DFT results

## Zn3RhCa2, thin (10-10)-oriented layer, thickness: approx. 9 Å, indexing: ordered cell, substitution: Ba for outermost Ca
DFT-r2SCAN results
E_vac − EF: 1.9 eV

## PtSeTe(11-20) (P3m1, No. 156), d_slab = 7.9 Å
r²SCAN+SOC results
E_vac − EF: 5.1 eV

## Zn5Au2Y (C2/m, No. 12)
DFT-r2SCAN results
DOS near EF (about ±0.4 eV): 0.316 states/eV per atom

## V2CaO4 (I41/amd, No. 141), vanadium-site Ti (Ti(V)), site fraction 1/8
DFT-r2SCAN results
unit cell dimension a: 6.068 Å
cell parameter along the c axis: 9.126 Å
mean distance between the dopant and its 6 nearest neighbours: 1.993 Å
change in average atomic volume: 0.420 %

## Co5La2B4 (Fmmm, No. 69), Co-site Zn (Zn(Co)) (site 2 of 3), site fraction 1/15
DFT-r2SCAN results
unit cell dimension a: 5.155 Å
lattice constant b: 9.740 Å
cell parameter along the c axis: 10.61 Å
mean distance between the dopant and its 4 nearest neighbours: 2.129 Å
change in average atomic volume: 1.225 %

## pseudobrookite-type dialuminium titanium pentaoxide, Ti-site Mn (Mn(Ti)), site fraction 1/6
r²SCAN+rVV10 results
substitution energy: 4.3 eV

## PdK2O2 (Cmc21, No. 36)
DFT-HSE06 results
calculated maximum bandgap in the neighbourhood of the Fermi energy: 3.299 eV
calculated E_gap (HOMO-LUMO): 3.299 eV

## ordered Sn0.5Si0.375Ge0.125 (P3m1, No. 156)
MACE-MPA-0 (machine-learned potential) results
mean atomic volume: 28 Å3/atom

## Cu2AgCo2 (R3m, No. 160), Cu-site Al (Al(Cu)) (next to 6 Co and 6 Cu), site fraction 1/14
BEEF-vdW results
DOS near EF (about ±0.4 eV): 0.848 states/eV per atom
spin polarization around the Fermi energy: -63.44 %
maximum atom-resolved spin moment: 1.704 μ_B

## Al2CuRu3(11-20) (P-3m1, No. 164), d_slab = 4.2 Å
DFT-HSE06 results
calculated electronic band gap: 0.0 eV

## BaMo6Te8 (R-3), neutral Te vacancy (4-fold site), 30-atom cell
DFT (LDA) results
remark: doubtful: the average over energy may be far from the value at the Fermi level itself, and can even change the other way
DOS near EF (about ±0.4 eV): 0.367 states/eV per atom

## Co5Zr4Sc (P4/mmm, No. 123)
DFT-r2SCAN results
DOS near EF (about ±0.2 eV): 0.494 states/eV per atom
spin polarization around the Fermi energy: 56.25 %
maximum atom-resolved spin moment: 1.458 μ_B

## IrSr3N3 (P63/m, No. 176), N-site O (O(N)), site fraction 1/12
DFT-r2SCAN results
remark: doubtful
average distance from the dopant atom to the nearest neighboring atom: 2.005 Å

## MoNbSe4 (Pmma, No. 51)
DFT (LDA) results
remark: doubtful: it includes the strain energy of another functional's geometry
E_f: -0.8 eV/atom

## Ta3Ba2NaO9 (P-3m1, No. 164), neutral Ta vacancy (V(Ta)) (site 1 of 2), 30-atom simulation cell, with respect to the elemental phases
DFT-HSE06 results
remark: doubtful: it includes the strain energy of another functional's geometry
defect formation energy: 5.1 eV

## germanium(IV) oxide (I-4, No. 82)
SCAN results
calculated maximum bandgap in the neighbourhood of the Fermi energy: 4.422 eV
calculated E_gap (HOMO-LUMO): 4.422 eV
measured: GeO2 (amorphous): optical gap 5.63 eV